Computed values

As₃Ga₂In₂P in P3m1, no. 156, +3.6% axial strain along [0001] at fixed cross-section; HSE06 hybrid DFT; calculated energy band gap: 0.25 eV
CoLa₂MnSi₆ in Amm2, no. 38, -0.75% biaxial strain parallel to (001); HSE06 hybrid DFT; calculated energy band gap: 0.00 eV
AgAl₄Cu₂ in I4/mmm, no. 139; HSE06 hybrid DFT; calculated energy band gap: 0.00 eV
AlGaIn₂S₄ in C2, no. 5; HSE06 hybrid DFT; calculated energy band gap: 0.90 eV
Al₄CuO₈Sc in R3m, no. 160; DFT (PBEsol); calculated energy band gap: 1.25 eV
ZrGe2 in Cmcm; SOGGA; calculated energy band gap: 0.00 eV; vs measured: band gap = 0 eV (oC12 (ZrSi2), a metal, no gap)
AsNbO4 in Cmc21; HSE06 hybrid DFT; calculated energy band gap: 3.41 eV
GaSb4P2As3 in Imm2; HSE06 hybrid DFT; calculated energy band gap: 0.00 eV
BaO₄Sr₃ in Pm3̄m, no. 221, +2% biaxial strain parallel to (001); HISS; calculated energy band gap: 4.41 eV
cubic perovskite BaMoO3 in Pm-3m, -3% uniaxial strain along [111]; PBEsol+DMFT; calculated energy band gap: 0.00 eV
OS₃Si₂ in C2, no. 5, +2% biaxial strain parallel to (010); HSE06 hybrid DFT; calculated energy band gap: 4.48 eV
open-framework Si (Si24) in Cmcm, +0.5% biaxial strain in the (010) plane; HSE06 hybrid DFT; calculated energy band gap: 1.03 eV; vs measured: unstrained Si (orthorhombic o-Si24 (CAS zeolite type), Cmcm): band gap = 1.3 eV (quasidirect, approximate)